Simulation summary

Ti2Sn2S7Se [Cm] / PBE+D3(BJ) / density of states within about 0.4 eV of the Fermi level 0.229 states/eV per atom
AlGaInBSb4 [Cm, no. 8] / PBE+SOC / density of states within about 0.4 eV of the Fermi level 0.106 states/eV per atom
NbSi3C4 [P3m1] / r2SCAN+rVV10 / density of states within about 0.4 eV of the Fermi level 0.286 states/eV per atom
In2Sn2Au [C222, no. 21], arsenic dopant on an indium site (site 2 of 2), x_As = 25% / vdW-DF-cx / density of states within about 0.4 eV of the Fermi level 0.425 states/eV per atom
NbTa2HfN4 [P-6m2, no. 187], tungsten dopant on a hafnium site, 1/4 substitution / DFT (PBEsol) / density of states within about 0.4 eV of the Fermi level 0.244 states/eV per atom
ZrNbC2 [R-3m] / LAK / density of states within about 0.4 eV of the Fermi level 0.283 states/eV per atom
Pt3PdGe2Si2 [Pm], Al substituting for Ge (next to 2 Ge, 2 Pd and 4 Pt), 25% Al / DFT (PBEsol) / density of states within about 0.4 eV of the Fermi level 0.243 states/eV per atom
ZrHfS2Te2 [Pm, no. 6], arsenic dopant on a sulfur site (site 2 of 4), x_As = 25% / DFT (r2SCAN) / density of states within about 0.4 eV of the Fermi level 0.249 states/eV per atom
chromium metal [Im-3m, no. 229] / DFT (r2SCAN) / density of states within about 0.4 eV of the Fermi level 0.658 states/eV per atom
TaWS2Se2 [P3m1] / PBE+D3(BJ) / density of states within about 0.4 eV of the Fermi level 0.348 states/eV per atom
AlAg [P-6m2, no. 187], palladium dopant on a silver site, x_Pd = 12.5% / DFT-LDA / density of states within about 0.4 eV of the Fermi level 0.239 states/eV per atom
SbNbS4 [P-6m2, no. 187], hafnium dopant on a niobium site, 1/4 substitution / PBE+D3(BJ) / density of states within about 0.4 eV of the Fermi level 0.567 states/eV per atom
MoTaS4 [P-6m2, no. 187], neutral copper in an interstitial position, calculated in a cell of 24 atoms / LAK / density of states within about 0.4 eV of the Fermi level 0.268 states/eV per atom
Pt5Co3GeSi7 [Pm, no. 6] / DFT-LDA / density of states within about 0.4 eV of the Fermi level 0.262 states/eV per atom
Si3C [P3m1], P substituting for C, 11.1% P / GFN1-xTB (tight binding) / density of states within about 0.4 eV of the Fermi level 0.153 states/eV per atom
PbCdNa2 [F-43m, no. 216] / SCAN / density of states within about 0.4 eV of the Fermi level 0.142 states/eV per atom
CoSe [P63/mmc], (11-20) surface, 8.9 Å film / DFT (PBEsol) / density of states within about 0.4 eV of the Fermi level 0.845 states/eV per atom
InAl5 [C2/m] / DFT (PBE) / density of states within about 0.4 eV of the Fermi level 0.392 states/eV per atom
SnZrSe4 [P2/m, no. 10], bismuth dopant on a tin site, 1/4 substitution / vdW-DF-C09 (remark: doubtful) / density of states within about 0.4 eV of the Fermi level 0.265 states/eV per atom
WTaSe4 [P-6m2, no. 187], neutral tantalum-site vacancy, calculated in a cell of 24 atoms / DFT (PBE) / density of states within about 0.4 eV of the Fermi level 0.278 states/eV per atom
Zn3Pt3Ge2 [Pm, no. 6], magnesium dopant on a zinc site (next to 5 Pt and 1 Zn), x_Mg = 16.7% / DFT (r2SCAN) / density of states within about 0.4 eV of the Fermi level 0.301 states/eV per atom
Ta5VC6 [P-3m1] / DFT (r2SCAN) / density of states within about 0.4 eV of the Fermi level 0.347 states/eV per atom
Cr2Tl [I4/mmm] / DFT (r2SCAN) / density of states within about 0.4 eV of the Fermi level 0.822 states/eV per atom
PtBi2 [P31m], neutral Bi vacancy (site 1 of 3), 27-atom cell / DFT (PBE) / density of states within about 0.4 eV of the Fermi level 0.445 states/eV per atom
tantalum(IV) sulfide, neutral tantalum-site vacancy in a sheet, calculated in a cell of 36 atoms / DFT (PBEsol) / density of states within about 0.4 eV of the Fermi level 0.363 states/eV per atom
CoAuCu2Sn4 [P3m1] / WC / density of states within about 0.4 eV of the Fermi level 0.440 states/eV per atom
silver(I,III) oxide [P4_2/mmc, no. 131] / TPSS (remark: doubtful: the average over energy may be far from the value at the Fermi level itself, and can even change the other way) / density of states within about 0.4 eV of the Fermi level 0.489 states/eV per atom
W3Nb3C5 [Cm, no. 8] / LAK / density of states within about 0.4 eV of the Fermi level 0.380 states/eV per atom
Sn2Au7Cs4 [R-3m, no. 166], indium dopant on a gold site (6-fold site), 1/14 substitution / DFT (PBEsol) / density of states within about 0.4 eV of the Fermi level 0.330 states/eV per atom
CoMnLi2As2 [P-4m2, no. 115], zinc dopant on a lithium site, 1/8 substitution / DFT (PBE) (remark: doubtful) / density of states within about 0.4 eV of the Fermi level 0.582 states/eV per atom / spin polarisation near the Fermi level -4.87 % / net spin moment of the cell 6.382 μB / largest spin moment on one atom 2.382 μB
Cd3SeTe2 [C2, no. 5], neutral tellurium antisite on the cadmium site (next to 2 Se and 2 Te), calculated in a cell of 24 atoms / optB88-vdW / density of states within about 0.4 eV of the Fermi level 0.075 states/eV per atom
Ta2WRu [P4/mmm], Ti substituting for Ta, 1 in 16 / DFT (PBEsol) / density of states within about 0.4 eV of the Fermi level 0.528 states/eV per atom